Calculated properties

Crystal & Space group & Case & Functional & Remark & Result \\
\hline
ZnInGaO4 (indium gallium zinc oxide) & R3m & Ge_{Ga} center, ordered model, charge +1, no free-carrier scattering, 1e20 defects/cm³ & HSE06 (partly with r²SCAN force constants) + T-matrix and Boltzmann transport & the same calculation in r2SCAN missed its lab check on dopants that give free carriers; the real, disordered material conducts heat much less well & average phonon-defect scattering rate at 1.5 THz due to the mass difference only 0.00091 ns⁻¹ \\
4H-silicon carbide & - & Ag_{Si} center, 4H polytype, hexagonal (h) Si site, charge -1, 2 unpaired electrons, no free-carrier scattering, 1e20 defects/cm³ & HSE06 (partly with r²SCAN force constants) + T-matrix and Boltzmann transport & the same calculation in r2SCAN missed its lab check on dopants that give free carriers; leaves out scattering by the defect's spin or reorientation; rough, as its electronic state depends on the k-points; the force constants are rough & average phonon-defect scattering rate at 2 THz due to the mass difference only 0.72 ns⁻¹; average phonon-defect scattering rate at 3 THz due to the mass difference only 5.3 ns⁻¹; average phonon-defect scattering rate at 4 THz due to the mass difference only 33 ns⁻¹; average phonon-defect scattering rate at 6 THz due to the mass difference only 360 ns⁻¹; average phonon-defect scattering rate at 8 THz due to the mass difference only 85 ns⁻¹; average phonon-defect scattering rate at 12 THz due to the mass difference only 64 ns⁻¹ \\
β-silicon nitride & - & C_{N} center, 2c (on the threefold axis) N site, charge +1, C relaxed off the site, no free-carrier scattering, 1e20 defects/cm³ & HSE06 (partly with r²SCAN force constants) + T-matrix and Boltzmann transport & the same calculation in r2SCAN missed its lab check on dopants that give free carriers; this method makes the pure crystal's conductivity far too high & average phonon-defect scattering rate at 2 THz due to the mass difference only 0.00063 ns⁻¹; average phonon-defect scattering rate at 3 THz due to the mass difference only 0.0043 ns⁻¹; average phonon-defect scattering rate at 4 THz due to the mass difference only 0.0088 ns⁻¹; average phonon-defect scattering rate at 6 THz due to the mass difference only 0.065 ns⁻¹; average phonon-defect scattering rate at 8 THz due to the mass difference only 0.35 ns⁻¹; average phonon-defect scattering rate at 12 THz due to the mass difference only 2.9 ns⁻¹ \\
beta-gallium oxide & C2/m & Gd_{Ga} center, octahedral Ga site, neutral, 1e20 defects/cm³ & HSE06 (partly with r²SCAN force constants) + T-matrix and Boltzmann transport & the same calculation in r2SCAN missed its lab check & average phonon-defect scattering rate at 1.5 THz due to the mass difference only 0.92 ns⁻¹; average phonon-defect scattering rate at 2 THz due to the mass difference only 4.7 ns⁻¹; average phonon-defect scattering rate at 3 THz due to the mass difference only 57 ns⁻¹; average phonon-defect scattering rate at 4 THz due to the mass difference only 50 ns⁻¹; average phonon-defect scattering rate at 6 THz due to the mass difference only 23 ns⁻¹ \\
wurtzite zinc oxide & P6_3mc & N_{O} center, charge +1, 2 unpaired electrons, no free-carrier scattering, 1e20 defects/cm³ & PBEsol (partly with r²SCAN force constants) + T-matrix and Boltzmann transport & the same calculation in r2SCAN missed its lab check on dopants that give free carriers; leaves out scattering by the defect's spin or reorientation; from a small supercell, whose images affect the defect strongly; sensitive to a small gap between the defect's levels & average phonon-defect scattering rate at 1.5 THz due to the mass difference only 0.00077 ns⁻¹; average phonon-defect scattering rate at 2 THz due to the mass difference only 0.0024 ns⁻¹; average phonon-defect scattering rate at 3 THz due to the mass difference only 0.019 ns⁻¹; average phonon-defect scattering rate at 4 THz due to the mass difference only 0.015 ns⁻¹ \\